First-principles data

formula	space group	case	functional	remark	result
Ga1 N1	-	Mn-vacancy pair (MnGa–VN), M_tot = 4 μ_B at q = +1, M_tot = 5 μ_B at q = 0, metastable state at q = +1	HSE06 hybrid DFT	-	mass-weighted displacement ΔQ between the charge states (+1/0) 2.24 amu^½ Å; largest displacement of an atom between the charge states (+1/0) 0.22 Å
monoclinic HfO2	P21/c	La-Zr pair (LaHf–ZrHf), net magnetization 1 μB (q = 0), 0 μB (q = -1)	HISS	-	mass-weighted displacement ΔQ between the charge states (0/-1) 3.61 amu^½ Å; largest displacement of an atom between the charge states (0/-1) 0.25 Å
4H-SiC	P63mc	P-vacancy pair (PSi–VC), kk configuration on the C and Si sublattices, M = 0 μ_B (q = +1) and 1 μ_B (q = 0), metastable structure at q = +1	DD-r2SCAN	-	mass-weighted displacement ΔQ between the charge states (+1/0) 1.72 amu^½ Å; largest displacement of an atom between the charge states (+1/0) 0.19 Å
β-Si3N4	-	C-Ge pair (CSi–GeSi), net magnetization 1 μB (q = -1), 0 μB (q = -2)	DD-r2SCAN	-	mass-weighted displacement ΔQ between the charge states (-1/-2) 2.32 amu^½ Å; largest displacement of an atom between the charge states (-1/-2) 0.40 Å
diamond cubic Si	Fd-3m	Zn on Si's site next to interstitial C, net spin 0 μB at charge 0 and 1 μB at charge -1, in a metastable form at charge -1	r2SCAN meta-GGA	it has rearranged away from the named sites; the same atoms are lower as another defect; one charge would lose its carrier to a band	mass-weighted displacement ΔQ between the charge states (0/-1) 2.63 amu^½ Å; largest displacement of an atom between the charge states (0/-1) 0.27 Å